Calculated properties

## ordered Hf<sub>0.5</sub>Zr<sub>0.5</sub>Pb<sub>2</sub> in P-1, #2
DFT (PBEsol) results
average distance from Hf to its 12 nearest neighbors: 3.295 Å

## Hf<sub>2</sub>ZrTi<sub>3</sub>Al<sub>6</sub> in C2/m, #12
r2SCAN meta-GGA results
average distance from Hf to its 12 nearest neighbors: 2.909 Å
average distance from Zr to its 12 nearest neighbors: 2.919 Å

## Hf<sub>3</sub>Sc<sub>5</sub>In in Imm2, #44
r2SCAN meta-GGA results
average distance from Hf to its 12 nearest neighbors: 3.196 Å